Calculated properties

When TaCl5 adsorbed on Si-terminated TaSi2(10-12) precovered with 3.9 N(CH3)2 per nm² (1.53 nm² cell) is calculated with rev-vdW-DF2, the longest tantalum-chlorine bond length in the adsorbate is 2.36 Å.